clean AlN(10-10) surface, surface N atom (bonded to 3 Al, and to In of the adsorbate; level with the adsorbate-free surface's top heavy atom; one of 2 alike) beside intact adsorbed InMe3, surface coverage 1.08 nm⁻²
functional: r2SCAN on r2SCAN+rVV10 geometries
remark: partly dissociated, with a bond stretched by over 18%; at best metastable, as a reacted form is lower
Bader charge on N in the ground state: -2.22 e
final-state Bader charge of N, including the core-hole charge: -1.69 e

amorphous Si3N4 (NH2: 4.3 nm⁻², NH: 4.3 nm⁻²), surface N atom (bonded to 3 Si; 3.7 Å below the adsorbate-free surface's top heavy atom) beside reacted CF3COOH (split into C2F3O2 (on Si) and H (on N)), surface coverage 0.86 nm⁻²
functional: r2SCAN on r2SCAN+rVV10 geometries
remark: one small patch, and a learned potential made the glass; the surface is metastable, as it has a lower form; other products may be lower
Bader charge on N in the ground state: -2.29 e
final-state Bader charge of N, including the core-hole charge: -1.72 e

bare GaN(10-10), N atom (in C6H18HfN3; bonded to 2 C and Hf) of the adsorbed product of the step Hf(NMe2)4 → Hf(NMe2)3* + NMe2*, coverage 1.01 per nm²
functional: r2SCAN on r2SCAN+rVV10 geometries
remark: the product may have lower forms
Bader charge on N in the ground state: -1.29 e
final-state Bader charge of N, including the core-hole charge: -1.20 e
extra electrons in the adsorbate's Bader volumes with the core hole relative to the ground state (overestimate of charge transfer): 0.31

α-cristobalite SiO2(101) surface with 4.9 single silanol groups per nm², N atom (in C4H12N2Sn; bonded to 2 C and Sn; accepting an H bond from O) of the adsorbed product of the step O-Sn(NMe2)3* + H → O-Sn(NMe2)2* + HNMe2 (earlier: Sn(NMe2)4 binds at O-H and loses NMe2 as HNMe2), surface coverage 0.61 nm⁻²
functional: r2SCAN on r2SCAN+rVV10 geometries
remark: the product may have lower forms
Bader charge on N in the ground state: -1.20 e
final-state Bader charge of N, including the core-hole charge: -1.18 e
N local magnetic moment (spin part, ground state): 0.12 μB
local spin moment m_s(N) with the core hole present: 0.02 μB
extra electrons in the adsorbate's Bader volumes with the core hole relative to the ground state (overestimate of charge transfer): 0.13